MnZnSe₂ (space group P3m1), -1.6% isotropic strain within the (112̄0) plane; AM05; largest spin moment on one atom 4.634 μB; energy relative to the unstrained cell 3.067 meV/atom; mean in-plane stress, positive in tension -1.220 GPa
Ca₂InNiO₅ (space group Ima2); PBE+U; largest spin moment on one atom 1.490 μB
VCl₃ (space group R3̄), +1% isotropic strain within the (0001) plane; rVV10 (remark: not the ground state); largest spin moment on one atom 1.662 μB; energy relative to the unstrained cell 0.886 meV/atom; mean in-plane stress, positive in tension 0.609 GPa
SrMn₉Ge₂ (space group I4₁/amd); GGA-PBE; largest spin moment on one atom 2.770 μB
Li₂CdMn₃O₈ (space group R3̄m), +3% isotropic strain within the (112̄0) plane; PBE+U; largest spin moment on one atom 3.163 μB
EuH2 (space group Fm-3m); r²SCAN; largest spin moment on one atom 6.437 μB
Hf₂TiVO₈ (space group P2/m), +4.5% shear deformation between [001] and [010]; rSCAN; largest spin moment on one atom 1.020 μB
MgCr2S4 (space group Fd-3m), at 5 GPa; AM05; largest spin moment on one atom 2.808 μB